Calculated properties

SrCaO2 in P4/mmm, No. 123; r²SCAN; bulk modulus: 103 GPa